Simulation summary

compound  symmetry  theory  result
monoclinic CrAgSrTe3  P21/m  r²SCAN+rVV10  absolute value of the spin moment μS at the Cr site (SOC included) 3.25 μ_B
Hf7SiO16  P-1  r²SCAN  electron DOS effective mass 5.2 m0; conduction band effective density of states Nc at 300 K 3e+20 cm^-3; energy separation to the next conduction band 0.03 eV; effective mass of holes 4.5 m0; density of states effective mass of holes 7.4 m0; valence band effective density of states Nv at 300 K 5e+20 cm^-3